First-principles data

Hf<sub>2</sub>W<sub>3</sub>N<sub>5</sub> [R-3m, no. 166] / PBEsol / cell parameter a 3.208 angstrom / lattice parameter c 35.51 angstrom / density ρ 15.40 g/cc / average nearest-neighbor distance 2.184 angstrom
ordered ReSe1.5S0.5, atomically thin sheet / PBEsol / cell parameter a 6.501 angstrom / cell length b 6.612 angstrom / average nearest-neighbor distance 2.422 angstrom / thickness between the outermost atoms 3.605 angstrom / minimum distance from Se to its nearest neighbors 2.428 angstrom / longest center-to-vertex distance in the Se coordination polyhedron 2.617 angstrom
ordered In<sub>0.25</sub>Ga<sub>0.75</sub>P<sub>0.75</sub>As<sub>0.25</sub> [P3m1, no. 156] / PBE / cell parameter a 4.004 angstrom / lattice parameter c 13.22 angstrom / density ρ 4.450 g/cc / average nearest-neighbor distance 2.426 angstrom
Zr3HfO8 [P-4m2] / PBEsol / cell parameter a 3.578 angstrom / lattice parameter c 10.33 angstrom / density ρ 7.285 g/cc / average nearest-neighbor distance 2.072 angstrom / minimum distance from O to its nearest neighbors 2.064 angstrom / longest center-to-vertex distance in the O coordination polyhedron 2.075 angstrom
La<sub>2</sub>CoSnO<sub>6</sub> [Fm-3m, no. 225], at 5 gigapascals / PBE / cell parameter a 7.903 angstrom / density ρ 7.421 g/cc / average nearest-neighbor distance 2.104 angstrom / minimum distance from Co to its nearest neighbors 1.917 angstrom / longest center-to-vertex distance in the Co coordination polyhedron 1.917 angstrom / volume strain ε<sub>V</sub> -5.546 %
MgCd<sub>2</sub>Mn<sub>3</sub>Te<sub>6</sub> [P4/mmm, no. 123] / PBEsol / cell parameter a 4.105 angstrom / lattice parameter c 17.62 angstrom / density ρ 6.597 g/cc / average nearest-neighbor distance 2.894 angstrom / minimum distance from Cd to its nearest neighbors 2.903 angstrom / longest center-to-vertex distance in the Cd coordination polyhedron 2.995 angstrom
Rb<sub>2</sub>FeNiF<sub>6</sub> [R3m, no. 160] / PBE+U / cell parameter a 6.080 angstrom / lattice parameter c 29.49 angstrom
InAlO<sub>3</sub> [R3c, no. 161], +1% biaxial strain parallel to (0001) / PBEsol / cell parameter a 5.202 angstrom / lattice parameter c 13.24 angstrom / density ρ 6.094 g/cc / average nearest-neighbor distance 1.946 angstrom / minimum distance from In to its nearest neighbors 2.116 angstrom / longest center-to-vertex distance in the In coordination polyhedron 2.294 angstrom